First-principles data

| crystal | system | functional | remark | ΔE<sub>B</sub>(Ge 2p) relative to the perfect crystal [eV] | Ge 2p BE shift due to initial-state effects, relative to the perfect lattice [eV] | final-state contribution to the Ge 2p core-level shift relative to the perfect crystal [eV] |
|---|---|---|---|---|---|---|
| diamond-cubic Ge | sulfur on a lattice site, at the measured lattice, charge 0, atom: Ge with 3 Ge at 2.47 Å, 2.1 Å from the defect | r²SCAN ΔSCF | such values missed their lab check; one k-point can split like atoms by about 0.3 eV | -0.91 | -0.92 | 0.01 |